- Fe2OF4 (P2/m): r2SCAN+U ΔE_f -2.38 eV/atom
- Nb2MnSi2 (P4/mbm): DFT-r2SCAN ΔE_f -0.61 eV/atom
- trigonal Mn3Fe (P-3m1): DFT-PBE ΔE_f 0.07 eV/atom
- Cu3AsS4 (P-43m): DFT-r2SCAN ΔE_f -0.27 eV/atom [measured: Cu3AsS4 (enargite, Pmn21): formation enthalpy = -179 kJ/mol (298.15 K)]